Calculated properties

Task: estimate the DFT (r2SCAN) result for Cd4OS3 in #31.
Answer: stiffness matrix element C44 15.0 GPa, stiffness matrix element C55 15.3 GPa and stiffness matrix element C66 15.1 GPa

Task: estimate the DFT (r2SCAN) result for Co2FeMn in #123.
Answer: stiffness matrix element C11 305 GPa, stiffness matrix element C12 137 GPa, stiffness matrix element C13 133 GPa, stiffness matrix element C33 298 GPa, stiffness matrix element C44 150 GPa and stiffness matrix element C66 149 GPa

Task: estimate the DFT (r2SCAN) result for InNd2Ni2 in #127.
Answer: stiffness matrix element C11 107 GPa, stiffness matrix element C12 58.7 GPa, stiffness matrix element C13 63.7 GPa, stiffness matrix element C33 104 GPa, stiffness matrix element C44 44.0 GPa and stiffness matrix element C66 40.1 GPa

Task: estimate the DFT (r2SCAN) result for CaF6MgSn in #149.
Answer: stiffness matrix element C11 107 GPa, stiffness matrix element C12 71.2 GPa, stiffness matrix element C13 52.3 GPa, stiffness matrix element C33 61.2 GPa, stiffness matrix element C44 29.5 GPa and stiffness matrix element C15 -8.1 GPa

Q: What does DFT (r2SCAN) give for hexagonal nickel nitride?
A: The stiffness matrix element C11 is 318 GPa, the stiffness matrix element C12 is 173 GPa, the stiffness matrix element C13 is 176 GPa, the stiffness matrix element C33 is 312 GPa and the stiffness matrix element C44 is 93.6 GPa.

Q: What does DFT (r2SCAN) give for CaF8Mg2Sr in #82 (remark: elastically unstable)?
A: The stiffness matrix element C16 is 29.8 GPa.

Task: estimate the DFT (r2SCAN) result for B4CrFe2Mg in #47.
Answer: stiffness matrix element C11 332 GPa, stiffness matrix element C12 67.8 GPa, stiffness matrix element C13 69.5 GPa, stiffness matrix element C22 404 GPa, stiffness matrix element C23 83.5 GPa and stiffness matrix element C33 301 GPa

Task: estimate the DFT (r2SCAN) result for Ag4Al3Ca2In in #115.
Answer: stiffness matrix element C11 92.6 GPa, stiffness matrix element C12 38.5 GPa, stiffness matrix element C13 61.8 GPa, stiffness matrix element C33 94.2 GPa, stiffness matrix element C44 23.3 GPa and stiffness matrix element C66 22.6 GPa

Task: estimate the DFT (r2SCAN) result for Nb6PtAg in Pm-3.
Answer: stiffness matrix element C11 363 GPa, stiffness matrix element C12 111 GPa and stiffness matrix element C44 56.4 GPa

Task: estimate the DFT (r2SCAN) result for AlNi3Y4 in #25.
Answer: stiffness matrix element C44 30.0 GPa, stiffness matrix element C55 22.8 GPa and stiffness matrix element C66 40.1 GPa

Task: estimate the DFT (r2SCAN) result for magnesium thiogallate in #15.
Answer: stiffness matrix element C44 33.3 GPa, stiffness matrix element C55 21.4 GPa, stiffness matrix element C66 29.5 GPa, stiffness matrix element C15 -0.4 GPa, stiffness matrix element C25 -11.1 GPa and stiffness matrix element C35 -11.5 GPa

Task: estimate the r²SCAN+rVV10 result for C2NY6 in #12.
Answer: stiffness matrix element C46 18.4 GPa